Calculated properties

bare TiN(100) versus amorphous SiO2 with 4.1 OH per nm², initial uptake of W(CO)6 after the inhibitor (dimethylamino)trimethylsilane (100 Pa; a layer with a one-molecule gap in each cell wherever it stays), precursor at 10 Pa by transition-state theory on r2SCAN+rVV10 (no better than guessing on published processes) (remark: this method missed its lab check on sticking probabilities; first steps on ideal surfaces, not a film's selectivity; one patch of a glass that a learned potential made; the slab has a lower form; this approach missed its lab check on selectivity; uptake on SiO2 is rough) => base-10 logarithm of the TiN(100)-to-SiO₂ uptake rate ratio at 150 °C 18.2